{"compound": "amorphous SiO2 with 4.1 OH per nm²", "system": "reaction O-H* + MoO2Cl2 → O-MoO2Cl* + HCl at a full inhibitor layer of acetic acid (bound by AcOH + OH* → C2H3O2* + H2O; 3.4 per nm²), 1.45 nm² cell", "method": "HSE06-D3(BJ)//r²SCAN+rVV10", "remark": "not checked against measurements; one patch of a glass that a learned potential made; the slab has a lower form", "transition-state level, with the zero of energy at the separated reactants [eV]": 0.68, "activation barrier from the adsorbed state [eV]": 1.48, "adsorbed-product state energy with respect to the isolated reactants [eV]": -0.02, "reaction energy including product desorption, relative to the separated reactants [eV]": 0.33}
{"compound": "amorphous Al2O3 with 7.2 OH per nm²", "system": "reaction [C2H3O2]* + WCl5 → Cl* + [C2H3O2]WCl4* at a full inhibitor layer of acetic acid (bound by AcOH + OH* → C2H3O2* + H2O; 5.4 per nm²), 1.11 nm² cell", "method": "optB88-vdW//r²SCAN+rVV10", "remark": "not checked against measurements; from a constrained structure, not a true saddle; one patch of a glass that a learned potential made; the reference layer relaxed to a lower form; the slab has a lower form", "transition-state level, with the zero of energy at the separated reactants [eV]": 0.81, "activation barrier from the adsorbed state [eV]": 2.21}
{"compound": "pristine Ru(0001)", "system": "reaction Hf(NMe2)4 → C8H23HfN4* + H* (by C-H scission; Hf(NMe2)4 = tetrakis(dimethylamido)hafnium) at a full inhibitor layer of diethyl sulfide (bound by Et2S → C2H5S* + C2H5*; 2.5 per nm²), less one molecule per cell,, surface cell area 1.57 nm²", "method": "rev-vdW-DF2//r²SCAN+rVV10", "remark": "not checked against measurements; the inhibitors move aside, over an unknown barrier", "transition-state level, with the zero of energy at the separated reactants [eV]": -0.24, "activation barrier from the adsorbed state [eV]": 0.78, "ΔETS, inhibited minus uninhibited surface, each at its best site [eV]": 2.60}